We ran r2SCAN on TiPd12In3 (P4/mmm) and found that its formation energy is -0.54 eV per atom. We ran r2SCAN on La2TiCo16 (R3m) and found that its magnetisation is 1.14 T and its spin polarisation at Fermi level is -53 %.